ZrYC$_2$ (P4/mmm) by DFT (PBEsol) => V/N 14 A^3/atom
Sr2MnO2Cl2 (I4/mmm), -1.6% uniaxial strain along [001] by DFT (PBEsol) => V/N 17 A^3/atom